Crystal	Symmetry	Case	Theory	Result
Ba3Pb5S8	R3m	gap: own, wavelength: 589, thickness: 500	r²SCAN+rVV10	calculated optical absorption edge minus bandgap 0.19 eV; calculated Kane energy E_P of the lowest direct interband transition 1.93 eV; refractive index at 589 nm 3.35; refractive-index anisotropy at 589 nm 0.105
Na₂Ba₂OTe₂	I4/mmm	-	an independent-particle absorption spectrum (r²SCAN, shifted to r²SCAN+rVV10's gap)	calculated optical absorption edge minus bandgap 0.29 eV